First-principles data

InGaZnO4 in P2/m, interstitial O, Ga and Zn ordered in rows, charge 0, C1 but nearly Cs symmetry, atom: the defect's O, with 1 O, 1 Ga and 1 In as neighbours | r²SCAN | on-site force constant (stiffest axis, with all other atoms held) 30.4 eV/Å² | on-site force constant (middle axis, with all other atoms held) 21.0 eV/Å² | on-site force constant (softest axis, with all other atoms held) 2.05 eV/Å²
HZO (HfZrO4) in Pc, No. 7, vacancy–H defect pair (Va_O–H_i), polar orthorhombic phase, Hf and Zr in alternate (001) planes, charge -2, at a 3-fold site of O, C1 symmetry, atom: the defect's H, with 2 Zr, 1 Hf and 2 O as neighbours | r²SCAN | on-site force constant (stiffest axis, with all other atoms held) 9.26 eV/Å² | on-site force constant (middle axis, with all other atoms held) 4.95 eV/Å² | on-site force constant (softest axis, with all other atoms held) 2.10 eV/Å² | harmonic zero-point energy with H less that with D 63 meV